According to MACE-MPA-0 (machine-learned potential), CdMnTe2 (Pmm2, no. 25) (remark: not the ground state) has a lowest optical phonon at the zone centre (negative if imaginary) of 25.87 cm⁻¹.

According to GGA-PBEsol, CdTa2O6 (C2/m) has a lowest optical phonon at the zone centre (negative if imaginary) of 79.31 cm⁻¹, a mean electronic relative permittivity of 4.525 and a long-wavelength refractive index (mean over directions) of 2.127.